Simulation summary

H transfer to the surface (SiH4* → SiH3* + H*) on the Si-terminated (112) slab of tetragonal WSi2 with a preadsorbed W layer of 18.5 atoms nm⁻², slab cell with a surface area of 1.24 nm² / RPBE//rev-vdW-DF2 (remark: the surface itself rearranges; the layer rearranges into a higher form than its reference, and a lower one may exist; the layer is metastable; only an estimate, as no saddle converged; it binds differently on the clean surface) / ΔE_TS relative to the clean surface (gas-phase reference for both): -2.50 eV
H-covered Si(001)-2×1, reaction CH3(g) + H* → CH4(g) (abstraction by a radical) at a surface Ge atom next to Ge, 2.36 nm² cell / r2SCAN+rVV10 / TS bond length of the new C-H bond: 2.05 Å / saddle-point distance R(Ge···H) of the bond broken in the reaction: 1.56 Å
PH3(a) → PH2(a) + H(a) on the Rh(100) facet / harmonic transition-state theory on r2SCAN+rVV10//rev-vdW-DF2 (remark: the same calculation in rev-vdW-DF2 missed its lab check on barriers; the saddle is mainly another motion than the bond's breaking) / log10 of the forward rate coefficient in s⁻¹ at 200 °C: 12.2 / log10 of the forward rate coefficient in s⁻¹ at 300 °C: 12.2 / log10 of the forward rate coefficient in s⁻¹ at 400 °C: 12.2 / log10 of the site-normalized backward rate constant in s⁻¹ at unit coverages, 300 °C: 3.1 / log10 of the reactive sticking coefficient at 300 °C: 0.0
4H-SiC (space group P63mc), S on C's site next to vanadium (V, which isn't a vacancy) on Si's site, 4H polytype, charge +2, spin 1/2, on the quasi-cubic site of C and the quasi-cubic site of Si, about Cs symmetry, nucleus: V with 4 C at 1.88 to 2.33 Å, 1 S at 2.38 Å and 1 Si at 2.61 Å, part of the defect and with the most spin / r2SCAN on HSE06 geometries / Voronoi spin population of the atom: 0.931 electrons
amorphous multicomponent oxide with In, Ga and Zn cations in a mole ratio of 10:1:1, In atom (bonded to 5 O; 2.76 Å from the defect) at interstitial H (charge -1; as H on metal; nearest metals In at 1.8 Å, In at 2.8 Å, Zn at 2.9 Å, Ga at 3.2 Å and In at 3.2 Å) / HSE06 on r2SCAN geometries (remark: such values missed their lab check, which had only other elements; a learned potential made the glass; usually not the lowest form at this charge; includes a lasting rearrangement of the glass) / indium-115 quadrupolar coupling C_Q: 258 MHz
β-Ga2O3, In_{Ga}–Mg_{Ga} complex, charge +1, spin 1, on the Ga site with 6 O at a mean 2.00 Å and the Ga site with 6 O at a mean 2.00 Å, about C1 symmetry, nucleus: Ga with 6 O at 1.93 to 2.10 Å, 4.93 Å from the atom with the most spin / PBEsol on HSE06 geometries (remark: the isotropic part lacks core polarization) / A_iso(⁶⁹Ga): -21.5 MHz / ⁶⁹Ga anisotropic hyperfine parameter b (A∥ = a + 2b): 0.20 MHz
gaseous H3PO3, name: phosphonic acid / binary-encounter-Bethe (BEB) theory on G0W0 levels//ωB97X-D3(BJ) (remark: not checked against measurements) / electron ionization (EI) cross-section peak energy: 91 eV
zircon-type HfSiO4, N_{O}–P_{Si} complex, in the q = 0 charge state / r2SCAN (remark: such values missed their lab check, which had only other elements; the frozen core may make Hf's shifts 10 to 20% too large) / initial-state Hf 4f BE shift vs. pristine bulk (one atom, 2.5 Å from defect center): -0.21 eV / initial-state Hf 4f BE shift vs. pristine bulk (one atom, 2.8 Å from defect center): -0.34 eV / initial-state Hf 4f BE shift vs. pristine bulk (one atom, 3.6 Å from defect center): 0.11 eV / initial-state Hf 4f core-level binding-energy shift relative to the perfect crystal, averaged over 2 atoms 3.9 Å from the defect center: 0.15 eV
Sb2Te3, recoiling Sb atom, tetradymite structure, bonded to 6 Te, 140-atom cell at 0 K, at r2SCAN+rVV10's lattice, kicked along [-0.07 1 -0.93 -0.04], 44° from pointing at a bonded neighbour, on a line that passes 2.0 Å from the Sb atom 3.8 Å ahead / r2SCAN molecular dynamics (remark: not checked against measurements) / displacement threshold T_d for residual damage of any type: 9.52 eV
AlH(CH3)2 on Al-terminated RuAl(100) with 2.5 acac nm⁻² preadsorbed, 1.61 nm² cell, acac: acetylacetonate / r2SCAN+rVV10//rev-vdW-DF2 (remark: the same calculation in rev-vdW-DF2 missed its lab check on clean surfaces) / adsorption energy, with more negative values meaning stronger binding: -1.96 eV
interstitial Si near the interface of Si4O5N2 on Si(001), 4.4 Å into the amorphous Si4O5N2 from interface 1, bonded to 1 N + 1 O at charge +2, bonded to 1 H + 1 N + 1 O + 1 Si at charge 0 / HSE06 (remark: one site in one model; this method missed its lab check) / Fermi contact coupling of 29Si at the atom carrying the most spin, charge state +1: -634.9 MHz
reaction Co(iPr-amd)2* → Co(CH3CH(CH3)NC(CH3)NC(CH3)CH3)(iPr-amd)* + H* on Co/Si-terminated CoSi(100) precovered with 0.6 iPr-amd per nm², 1.56 nm² cell, iPr-amd: N,N'-diisopropylacetamidinate / RPBE//rev-vdW-DF2 (remark: an adsorbed state may be short-lived; DFT didn't follow the whole path; may be bound too weakly, as this method favours another spin; the reactant is unbound in this method, so this means little) / transition-state energy relative to the adsorbed reactant: 1.76 eV
Ga3AlP4 (space group P-43m), Ni on Al's site, an ordered alloy / r2SCAN / d_min(Ni–P), q = 0: 2.26 Å / Δr(Ni) from the lattice site, q = 0: 0.01 Å / d_min(Ni–P), q = -1: 2.24 Å / Δr(Ni) from the lattice site, q = -1: 0.14 Å / d_min(Ni–P), q = -2: 2.22 Å / Δr(Ni) from the lattice site, q = -2: 0.02 Å
α-quartz SiO2(0001) with 9.7 geminal silanols per nm², etch step (*O)2SiF2 + HF(g) + MeOH(g) → (*O)SiF3 + *OH + CH3OH(g) (HF breaking the Si-O back bond, with MeOH as the proton's relay), 1.44 nm² cell / rev-vdW-DF2//r2SCAN+rVV10 (remark: r2SCAN+rVV10 missed its lab check on barriers; a higher saddle may lie on the way; a lower path may exist) / E_a (from the adsorbed state): 1.66 eV / energy of the transition state with respect to the infinitely separated reactants: 0.20 eV / backward barrier from the surface-bound products: 0.61 eV / overall energy barrier (largest increase from any state to a subsequent one, including desorption): 1.66 eV
reaction Ir(MeCp)(cod)* + H* → Ir(cod)* + MeCpH* on Ir(100), MeCpH: 1-methylcyclopentadiene, cod: 1,5-cyclooctadiene / optB88-vdW//rev-vdW-DF2 (remark: the same calculation in rev-vdW-DF2 missed its lab check; the path may rise further; only an estimate, as no saddle converged) / reaction barrier referenced to the separately adsorbed reactants: 0.14 eV
freestanding ZrO2 membrane with (001) faces and 6 cation layers, derived from the tetragonal P42/nmc polymorph, each surface loses 1 O per 26 Å² cell and gains 2 F per O lost, hkl referred to a 3.6 × 3.6 × 5.2 Å cell / r2SCAN+rVV10 (remark: not checked against measurements; the film left that phase as it relaxed, and what it became depends on the search) / surface excess energy per unit area, averaged over the top and bottom surfaces and referenced to the crystal and free HF and H2O at 0 K: -0.064 J/m² / relative energy ΔE with the bulk m-phase (P21/c) and isolated HF and H2O at 0 K as reference states: 43.6 meV per cation